Relaxed structures from a DFT study of Si on Al's site at the Al core of the 30° Shockley partial in AlSb (F-43m)

They can include metastable forms and reference structures, such as a clean host or a free molecule. Learned potentials proposed many of the starting structures, and made any amorphous part.

The defect in the perfect supercell (Al287Sb288Si, charge +1), relaxed in r2SCAN:
576
Lattice="22.7057 -21.4071 0 22.7057 21.4071 0 0 0 17.4789" pbc="T T T"
Sb 22.709 -18.73 0.001
Al 25.233 -17.838 0.001
Sb 17.663 -15.166 0.001
Sb 25.233 -15.162 0.001
Al 20.186 -14.273 0.001
Al 27.756 -14.271 0.001
Sb 12.617 -11.598 0.001
Sb 20.186 -11.597 0.001
Sb 27.757 -11.594 0
Al 15.14 -10.706 0.001
Al 22.708 -10.704 0.001
Al 30.279 -10.705 0.004
Sb 15.14 -8.03 0.001
Sb 22.71 -8.028 0.001
Al 10.094 -7.138 0.001
Al 17.662 -7.137 0.001
Al 25.232 -7.135 0.001
Al 32.813 -7.116 0.024
Sb 10.094 -4.463 0.001
Sb 17.661 -4.461 0.001
Sb 25.228 -4.459 0.001
Sb 32.786 -4.451 0.004
Sb 40.377 -4.45 0.01
Al 5.051 -3.569 0.001
Al 12.617 -3.571 0.001
Al 20.183 -3.568 0.001
Al 27.747 -3.564 0.003
Al 35.307 -3.588 0.024
Sb 5.049 -0.893 0.001
Sb 12.616 -0.895 0.001
Sb 20.183 -0.891 0.002
Sb 27.75 -0.89 0.001
Sb 42.893 -0.889 0.002
Al 0.007 0.003 0.001
Al 7.572 -0.003 0.001
Al 15.139 -0.004 0.002
Al 22.705 0 0.002
Al 30.27 0.003 0.003
Al 37.847 -0.002 0.004
Sb 7.57 2.674 0.001
Sb 15.139 2.673 0.002
Sb 22.706 2.676 0.002
Sb 30.275 2.677 0.001
Sb 37.845 2.672 0
Al 10.093 3.562 0.001
Al 17.661 3.564 0.002
Al 25.229 3.568 0.002
Al 32.798 3.565 0.001
Al 40.369 3.566 0.001
Sb 10.091 6.241 0.002
Sb 17.662 6.243 0.003
Sb 25.23 6.244 0.002
Sb 32.8 6.24 0.001
Al 12.614 7.118 0.002
Al 20.186 7.131 0.001
Al 27.753 7.135 0.001
Al 35.322 7.134 0.001
Sb 12.61 9.799 0.01
Sb 20.188 9.809 0.003
Sb 27.753 9.811 0.002
Al 22.712 10.702 0.001
Al 30.277 10.701 0.001
Sb 22.709 13.378 0.003
Sb 30.276 13.377 0.002
Al 25.234 14.272 0.002
Sb 25.233 16.947 0.002
Al 20.201 17.847 0.002
Al 21.449 -17.838 2.186
Sb 21.448 -15.163 2.186
Sb 29.014 -15.166 2.186
Al 16.401 -14.273 2.186
Al 23.971 -14.271 2.186
Sb 16.402 -11.598 2.186
Sb 23.972 -11.595 2.185
Sb 31.534 -11.6 2.188
Al 11.355 -10.706 2.186
Al 18.924 -10.705 2.186
Al 26.494 -10.703 2.185
Sb 11.355 -8.03 2.187
Sb 18.925 -8.029 2.186
Sb 26.502 -8.027 2.181
Sb 34.053 -8.035 2.198
Al 13.878 -7.138 2.187
Al 21.447 -7.135 2.186
Al 29.025 -7.134 2.181
Al 36.555 -7.116 2.19
Sb 6.31 -4.462 2.186
Sb 13.878 -4.462 2.186
Sb 21.445 -4.459 2.186
Sb 29.011 -4.46 2.186
Sb 36.588 -4.451 2.198
Al 8.833 -3.571 2.186
Al 16.4 -3.57 2.186
Al 23.966 -3.567 2.186
Al 31.527 -3.561 2.196
Al 39.112 -3.558 2.195
Sb 1.264 -0.892 2.186
Sb 8.832 -0.894 2.186
Sb 16.4 -0.894 2.187
Sb 23.967 -0.891 2.187
Sb 31.536 -0.889 2.186
Sb 39.109 -0.887 2.188
Al 3.788 -0.001 2.186
Al 11.355 -0.003 2.186
Al 18.922 -0.001 2.187
Al 26.488 0.002 2.187
Al 34.062 -0.011 2.182
Al 41.634 0.004 2.188
Sb 3.786 2.675 2.186
Sb 11.354 2.674 2.186
Sb 18.922 2.676 2.188
Sb 26.49 2.677 2.187
Sb 34.064 2.665 2.181
Sb 41.631 2.678 2.186
Al 6.309 3.565 2.186
Al 13.877 3.562 2.186
Al 21.445 3.567 2.187
Al 29.012 3.569 2.187
Al 36.584 3.566 2.185
Sb 13.877 6.241 2.188
Sb 21.445 6.244 2.187
Sb 29.014 6.244 2.186
Sb 36.584 6.241 2.185
Al 8.83 7.129 2.188
Al 16.394 7.144 2.179
Al 23.969 7.135 2.187
Al 31.538 7.133 2.186
Sb 16.392 9.832 2.177
Sb 23.969 9.811 2.187
Sb 31.538 9.809 2.186
Al 11.347 10.694 2.195
Al 18.923 10.703 2.182
Al 26.493 10.703 2.187
Sb 18.901 13.38 2.177
Sb 26.491 13.378 2.187
Al 21.436 14.274 2.179
Al 29.015 14.269 2.187
Sb 21.448 16.948 2.188
Al 23.974 17.84 2.186
Sb 22.709 -18.731 4.371
Al 25.232 -17.84 4.371
Sb 17.664 -15.163 4.371
Sb 25.23 -15.164 4.371
Al 20.187 -14.271 4.371
Al 27.753 -14.274 4.371
Sb 12.617 -11.598 4.37
Sb 20.187 -11.595 4.37
Sb 27.752 -11.597 4.371
Al 15.14 -10.705 4.371
Al 22.709 -10.703 4.37
Al 30.272 -10.706 4.373
Sb 15.141 -8.03 4.371
Sb 22.712 -8.027 4.369
Sb 30.274 -8.03 4.372
Al 10.093 -7.139 4.372
Al 17.664 -7.137 4.371
Al 25.235 -7.135 4.368
Al 32.789 -7.131 4.381
Sb 10.093 -4.463 4.371
Sb 17.662 -4.461 4.371
Sb 25.229 -4.46 4.37
Sb 32.796 -4.458 4.373
Sb 40.371 -4.457 4.374
Al 5.049 -3.57 4.371
Al 12.616 -3.571 4.371
Al 20.183 -3.567 4.372
Al 27.748 -3.566 4.372
Al 35.314 -3.561 4.381
Sb 5.048 -0.894 4.371
Sb 12.616 -0.894 4.371
Sb 20.183 -0.89 4.372
Sb 27.752 -0.892 4.37
Sb 35.323 -0.889 4.372
Sb 42.893 -0.889 4.372
Al 0.006 0.002 4.371
Al 7.571 -0.003 4.371
Al 15.138 -0.003 4.371
Al 22.705 0.001 4.372
Al 30.273 0.003 4.372
Al 37.846 0.005 4.373
Sb 7.57 2.673 4.371
Sb 15.138 2.674 4.371
Sb 22.706 2.677 4.372
Sb 30.276 2.677 4.37
Sb 37.846 2.678 4.371
Al 10.092 3.562 4.371
Al 17.658 3.573 4.369
Al 25.229 3.568 4.372
Al 32.8 3.563 4.368
Al 40.37 3.57 4.371
Sb 10.091 6.24 4.372
Sb 25.229 6.244 4.372
Sb 32.801 6.238 4.369
Sb 17.656 6.254 4.366
Al 12.613 7.129 4.372
Al 20.182 7.137 4.37
Al 27.753 7.135 4.372
Al 35.323 7.134 4.37
Sb 12.614 9.807 4.374
Sb 20.18 9.814 4.369
Sb 27.752 9.811 4.372
Al 15.132 10.703 4.371
Al 22.705 10.705 4.369
Al 30.277 10.7 4.372
Sb 15.138 13.38 4.359
Sb 22.696 13.38 4.366
Sb 30.274 13.376 4.372
Al 17.659 14.277 4.371
Al 25.224 14.271 4.369
Sb 25.231 16.946 4.371
Al 20.19 17.844 4.372
Al 21.449 -17.838 6.556
Sb 21.447 -15.163 6.556
Sb 29.013 -15.166 6.556
Al 16.402 -14.271 6.556
Al 23.97 -14.271 6.556
Sb 16.403 -11.596 6.556
Sb 23.969 -11.596 6.556
Sb 31.535 -11.599 6.556
Al 11.356 -10.707 6.556
Al 18.926 -10.704 6.556
Al 26.49 -10.704 6.556
Sb 11.355 -8.031 6.556
Sb 18.928 -8.028 6.556
Sb 26.491 -8.028 6.556
Sb 34.06 -8.031 6.556
Al 13.878 -7.138 6.556
Al 21.451 -7.136 6.556
Al 29.009 -7.134 6.556
Al 36.578 -7.132 6.556
Sb 6.309 -4.463 6.556
Sb 13.878 -4.462 6.556
Sb 21.446 -4.46 6.556
Sb 29.012 -4.459 6.556
Sb 36.586 -4.459 6.556
Al 8.832 -3.571 6.556
Al 16.4 -3.57 6.556
Al 23.967 -3.568 6.556
Al 31.53 -3.563 6.556
Al 39.107 -3.561 6.556
Sb 1.265 -0.892 6.556
Sb 8.831 -0.895 6.556
Sb 16.4 -0.893 6.556
Sb 23.968 -0.892 6.556
Sb 31.536 -0.889 6.556
Sb 39.109 -0.888 6.556
Al 3.788 -0.001 6.556
Al 11.354 -0.004 6.556
Al 18.92 0.004 6.556
Al 26.49 0.001 6.556
Al 34.057 0.004 6.556
Al 41.633 0.004 6.556
Sb 3.786 2.675 6.556
Sb 11.354 2.672 6.556
Sb 18.919 2.684 6.556
Sb 26.491 2.676 6.556
Sb 34.062 2.677 6.556
Sb 41.631 2.678 6.556
Al 6.309 3.565 6.556
Al 13.876 3.563 6.556
Al 21.443 3.57 6.556
Al 29.014 3.569 6.556
Al 36.584 3.57 6.556
Sb 13.876 6.241 6.556
Sb 21.442 6.247 6.556
Sb 29.015 6.243 6.556
Sb 36.585 6.244 6.556
Al 8.829 7.131 6.556
Al 16.396 7.137 6.556
Al 23.966 7.137 6.556
Al 31.54 7.13 6.556
Sb 16.397 9.815 6.556
Sb 23.964 9.813 6.556
Sb 31.539 9.806 6.556
Al 11.348 10.7 6.556
Al 18.921 10.705 6.556
Al 26.489 10.703 6.556
Sb 18.918 13.38 6.556
Sb 26.483 13.379 6.556
Al 21.443 14.274 6.556
Al 29.01 14.269 6.556
Sb 21.448 16.948 6.556
Al 23.972 17.84 6.556
Sb 22.709 -18.731 8.741
Al 25.232 -17.84 8.741
Sb 17.664 -15.163 8.741
Sb 25.23 -15.164 8.741
Al 20.187 -14.271 8.741
Al 27.753 -14.274 8.74
Sb 12.617 -11.598 8.741
Sb 20.187 -11.595 8.741
Sb 27.752 -11.597 8.741
Al 15.14 -10.705 8.741
Al 22.709 -10.703 8.741
Al 30.272 -10.706 8.738
Sb 15.141 -8.03 8.74
Sb 22.712 -8.027 8.743
Sb 30.274 -8.03 8.74
Al 10.093 -7.139 8.74
Al 17.664 -7.137 8.74
Al 25.235 -7.135 8.744
Al 32.789 -7.131 8.73
Sb 10.093 -4.463 8.74
Sb 17.662 -4.461 8.74
Sb 25.229 -4.46 8.741
Sb 32.796 -4.458 8.738
Sb 40.371 -4.457 8.738
Al 5.049 -3.57 8.741
Al 12.616 -3.571 8.741
Al 20.183 -3.567 8.74
Al 27.748 -3.566 8.74
Al 35.314 -3.561 8.73
Sb 5.048 -0.894 8.741
Sb 12.616 -0.894 8.741
Sb 20.183 -0.89 8.739
Sb 27.752 -0.892 8.741
Sb 35.323 -0.889 8.74
Sb 42.893 -0.889 8.74
Al 0.006 0.002 8.74
Al 7.571 -0.003 8.741
Al 15.138 -0.003 8.741
Al 22.705 0.001 8.74
Al 30.273 0.003 8.74
Al 37.846 0.005 8.738
Sb 7.57 2.673 8.741
Sb 15.138 2.674 8.74
Sb 22.706 2.677 8.739
Sb 30.276 2.677 8.741
Sb 37.846 2.678 8.741
Al 10.092 3.562 8.74
Al 17.658 3.573 8.743
Al 25.229 3.568 8.74
Al 32.8 3.563 8.744
Al 40.37 3.57 8.74
Sb 10.091 6.239 8.74
Sb 25.229 6.244 8.739
Sb 32.801 6.238 8.742
Sb 17.656 6.254 8.745
Al 12.613 7.129 8.739
Al 20.182 7.137 8.742
Al 27.753 7.135 8.74
Al 35.323 7.134 8.741
Sb 12.614 9.807 8.737
Sb 20.18 9.814 8.742
Sb 27.752 9.811 8.74
Al 15.132 10.703 8.74
Al 22.705 10.705 8.742
Al 30.277 10.7 8.74
Sb 22.696 13.38 8.745
Sb 30.274 13.376 8.739
Al 17.659 14.277 8.74
Al 25.224 14.271 8.743
Sb 25.231 16.946 8.74
Al 20.19 17.844 8.739
Sb 15.138 13.38 8.753
Al 21.449 -17.838 10.925
Sb 21.448 -15.163 10.926
Sb 29.013 -15.166 10.925
Al 16.401 -14.273 10.926
Al 23.971 -14.271 10.926
Sb 16.402 -11.598 10.926
Sb 23.972 -11.595 10.926
Sb 31.534 -11.6 10.923
Al 11.355 -10.706 10.925
Al 18.924 -10.705 10.926
Al 26.494 -10.703 10.926
Sb 11.355 -8.03 10.925
Sb 18.925 -8.029 10.926
Sb 26.502 -8.027 10.93
Sb 34.054 -8.035 10.914
Al 13.878 -7.138 10.925
Al 21.447 -7.135 10.926
Al 29.026 -7.134 10.93
Al 36.555 -7.116 10.922
Sb 6.31 -4.462 10.925
Sb 13.878 -4.462 10.925
Sb 21.445 -4.459 10.925
Sb 29.011 -4.46 10.926
Sb 36.588 -4.451 10.914
Al 8.833 -3.571 10.925
Al 16.4 -3.57 10.925
Al 23.966 -3.567 10.925
Al 31.527 -3.561 10.915
Al 39.112 -3.558 10.917
Sb 1.264 -0.892 10.926
Sb 8.832 -0.894 10.926
Sb 16.4 -0.894 10.925
Sb 23.967 -0.891 10.925
Sb 31.536 -0.889 10.926
Sb 39.109 -0.887 10.923
Al 3.788 -0.001 10.926
Al 11.355 -0.003 10.926
Al 18.922 -0.001 10.925
Al 26.488 0.002 10.924
Al 34.062 -0.011 10.93
Al 41.634 0.004 10.924
Sb 3.786 2.675 10.926
Sb 11.354 2.674 10.926
Sb 18.922 2.677 10.924
Sb 26.49 2.677 10.925
Sb 34.064 2.665 10.93
Sb 41.631 2.678 10.925
Al 6.309 3.565 10.925
Al 13.877 3.562 10.925
Al 21.445 3.567 10.925
Al 29.012 3.569 10.925
Al 36.584 3.566 10.926
Sb 13.877 6.241 10.923
Sb 21.445 6.244 10.924
Sb 29.014 6.244 10.925
Sb 36.584 6.241 10.926
Al 8.83 7.129 10.924
Al 16.394 7.144 10.933
Al 23.969 7.135 10.925
Al 31.538 7.133 10.926
Sb 16.392 9.832 10.934
Sb 23.969 9.811 10.924
Sb 31.538 9.809 10.925
Al 11.347 10.694 10.917
Al 18.923 10.703 10.929
Al 26.493 10.703 10.925
Sb 18.901 13.38 10.934
Sb 26.491 13.378 10.924
Al 21.436 14.274 10.933
Al 29.015 14.269 10.925
Sb 21.448 16.948 10.923
Al 23.974 17.84 10.925
Sb 22.71 -18.73 13.111
Al 25.233 -17.838 13.111
Sb 17.663 -15.166 13.111
Sb 25.233 -15.162 13.111
Al 20.186 -14.273 13.111
Al 27.756 -14.271 13.111
Sb 12.617 -11.598 13.11
Sb 20.186 -11.597 13.111
Sb 27.757 -11.594 13.111
Al 15.14 -10.705 13.11
Al 22.708 -10.704 13.111
Al 30.279 -10.705 13.108
Sb 15.14 -8.03 13.11
Sb 22.71 -8.028 13.111
Sb 30.296 -8.029 13.123
Al 10.094 -7.138 13.11
Al 17.662 -7.137 13.11
Al 25.232 -7.135 13.111
Al 32.813 -7.116 13.087
Sb 10.094 -4.463 13.11
Sb 17.661 -4.461 13.11
Sb 25.228 -4.459 13.11
Sb 32.786 -4.451 13.108
Sb 40.377 -4.451 13.101
Al 5.051 -3.569 13.11
Al 12.617 -3.571 13.11
Al 20.183 -3.568 13.11
Al 27.747 -3.564 13.109
Al 35.307 -3.588 13.087
Sb 5.049 -0.893 13.11
Sb 12.616 -0.895 13.11
Sb 20.183 -0.892 13.11
Sb 27.75 -0.89 13.11
Sb 35.329 -0.911 13.122
Sb 42.893 -0.889 13.11
Al 0.007 0.003 13.111
Al 7.572 -0.003 13.111
Al 15.139 -0.004 13.11
Al 22.705 0 13.11
Al 30.27 0.003 13.109
Al 37.847 -0.002 13.108
Sb 7.57 2.674 13.11
Sb 15.139 2.673 13.11
Sb 22.706 2.676 13.11
Sb 30.275 2.677 13.11
Sb 37.845 2.672 13.111
Al 10.093 3.562 13.111
Al 17.661 3.564 13.109
Al 25.229 3.568 13.11
Al 32.798 3.565 13.11
Al 40.369 3.566 13.111
Sb 10.091 6.241 13.11
Sb 17.662 6.243 13.108
Sb 25.23 6.244 13.11
Sb 32.8 6.24 13.11
Al 12.614 7.118 13.109
Al 20.186 7.131 13.11
Al 27.753 7.135 13.11
Al 35.322 7.134 13.11
Sb 12.61 9.799 13.101
Sb 20.188 9.809 13.109
Sb 27.753 9.811 13.11
Al 15.124 10.685 13.134
Al 22.712 10.702 13.11
Al 30.277 10.701 13.11
Sb 15.116 13.396 13.148
Sb 22.708 13.378 13.108
Sb 30.276 13.377 13.11
Al 17.674 14.292 13.134
Al 25.234 14.272 13.109
Sb 25.233 16.947 13.11
Al 20.201 17.847 13.109
Al 21.445 -17.844 15.295
Sb 21.445 -15.167 15.295
Sb 29.023 -15.156 15.295
Al 16.401 -14.273 15.295
Al 23.969 -14.273 15.295
Sb 16.401 -11.598 15.295
Sb 23.97 -11.597 15.295
Sb 31.55 -11.577 15.295
Al 11.355 -10.706 15.295
Al 18.924 -10.705 15.295
Al 26.492 -10.704 15.295
Sb 11.355 -8.03 15.295
Sb 18.925 -8.029 15.295
Sb 26.495 -8.028 15.295
Sb 34.107 -8.012 15.295
Al 13.878 -7.138 15.295
Al 21.447 -7.136 15.295
Al 29.015 -7.131 15.295
Si 36.583 -7.135 15.295
Sb 6.31 -4.462 15.295
Sb 13.877 -4.462 15.295
Sb 21.445 -4.46 15.295
Sb 29.009 -4.458 15.295
Sb 36.583 -4.509 15.295
Al 8.833 -3.571 15.295
Al 16.4 -3.57 15.295
Al 23.966 -3.567 15.295
Al 31.524 -3.559 15.295
Al 39.134 -3.587 15.295
Sb 1.267 -0.889 15.295
Sb 8.832 -0.895 15.295
Sb 16.4 -0.894 15.295
Sb 23.966 -0.891 15.295
Sb 31.533 -0.888 15.295
Sb 39.093 -0.91 15.295
Al 3.792 0.003 15.295
Al 11.355 -0.005 15.295
Al 18.922 -0.001 15.295
Al 26.488 0.002 15.295
Al 34.056 -0.003 15.295
Al 41.626 -0.011 15.295
Sb 3.791 2.679 15.295
Sb 11.354 2.672 15.295
Sb 18.922 2.676 15.295
Sb 26.49 2.677 15.295
Sb 34.062 2.671 15.295
Sb 41.625 2.666 15.295
Al 6.314 3.572 15.295
Al 13.877 3.559 15.295
Al 21.445 3.566 15.295
Al 29.012 3.569 15.295
Al 36.584 3.566 15.295
Sb 13.877 6.237 15.295
Sb 21.447 6.242 15.295
Sb 29.014 6.243 15.295
Sb 36.584 6.241 15.295
Al 8.841 7.143 15.295
Al 16.401 7.119 15.295
Al 23.97 7.134 15.295
Al 31.538 7.133 15.295
Sb 16.41 9.8 15.295
Sb 23.97 9.81 15.295
Sb 31.538 9.809 15.295
Al 11.382 10.684 15.295
Al 18.934 10.696 15.295
Al 26.494 10.703 15.295
Sb 18.937 13.373 15.295
Sb 26.491 13.378 15.295
Al 21.462 14.276 15.295
Al 29.016 14.269 15.295
Sb 21.452 16.95 15.295
Al 23.978 17.843 15.295
Sb 15.116 13.396 17.442
Sb 30.296 -8.028 17.468
Sb 35.329 -0.911 17.468
Al 15.124 10.685 17.456
Al 17.675 14.292 17.456
